When asymmetric high-angle Σ27 GB in fcc Ir (35.4°) with (1 -4 1) and (-11 -4 5) terminating planes and interstitial O (rank 88 among 123 sites, lowest MLIP energy first, solute density 1.06 nm⁻²) is calculated with LAK + Landauer transport (remark: the same calculation in r2SCAN missed its lab check on pure metals' clean boundaries), the impurity-induced excess boundary resistance (resistance × area) is 0.043 fΩ m², the Sharvin-corrected specific resistance is 0.692 fΩ m², the mean electron reflection probability for incidence from the (1 -4 1) grain is 58.5 %, the mean electron reflection probability for incidence from the (-11 -4 5) grain is 57.7 % and the conductance per area from the Landauer formula is 0.8396 ×10¹⁵ S/m².